{"compound": "Al₂Ge₃", "space_group": "Fmmm, orthorhombic", "method": "TM", "remark": "doubtful: it includes the strain energy of another functional's geometry", "formation energy per atom [eV per atom]": 0.15}
{"compound": "LaAg₅Te₄", "space_group": "C2/m, monoclinic", "method": "r²SCAN-L", "formation energy per atom [eV per atom]": -0.47}
{"compound": "Au₈Zn₂Ga", "space_group": "C2/m, monoclinic", "method": "hybrid DFT (HSE06)", "formation energy per atom [eV per atom]": -0.15}
{"compound": "PtCu2Al3", "space_group": "P-3m1", "method": "PET-OMat-S (machine-learned potential)", "formation energy per atom [eV per atom]": -0.48}
{"compound": "Au₄Ag₄Sn", "space_group": "I4/mmm, tetragonal", "method": "vdW-DF-cx", "remark": "doubtful: it includes the strain energy of another functional's geometry", "formation energy per atom [eV per atom]": -0.07}
{"compound": "HfAgF6", "space_group": "R-3", "method": "DFT (LDA)", "remark": "doubtful: it includes the strain energy of another functional's geometry", "formation energy per atom [eV per atom]": -2.91}
{"compound": "ZnMgAsO₄F", "space_group": "C2/c, monoclinic", "method": "DFT-PBEsol", "formation energy per atom [eV per atom]": -1.88}
{"compound": "AuPF₆", "space_group": "Fm-3m, cubic", "method": "DFT (r2SCAN)", "formation energy per atom [eV per atom]": -2.08}